Simulation summary

O vacancy near the interface of Hf0.5Zr0.5O2/SiO2 on the Si(001) substrate, 0.1 Å into the amorphous Hf0.5Zr0.5O2 from interface 2, the first interface of SiO2 with Hf0.5Zr0.5O2, at a site bonded to 1 Si + 2 Zr by DFT-HSE06 (remark: one site in one model; one charge is only metastable; the glass itself may hold the carrier; not converged with the cell's size; this method missed its lab check) → vertical level above valence band of Si (charge -1 to 0) 0.23 eV, relaxation energy after the vertical transition (charge -1 to 0) 1.05 eV, mass-weighted displacement ΔQ between the charge states (0/-1) 3.8 amu^½ Å